We ran r2SCAN meta-GGA on an O atom (bonded to 2 Ga and 1 Zn; 3.35 Å from the defect) at an O vacancy holding one H (charge +1; as H on metal; the missing O was bonded to 1 In and 3 Zn; nearest metals Zn at 1.9 Å, Zn at 1.9 Å, Zn at 2.3 Å, In at 2.4 Å and Ga at 3.6 Å) in amorphous InGaZnO4 (cooled at 270 K/ps) (remark: such values missed their lab check; a learned potential made the glass) and found that its quadrupole coupling C_Q of ¹⁷O is 5.33 MHz and its field-gradient asymmetry η is 0.06.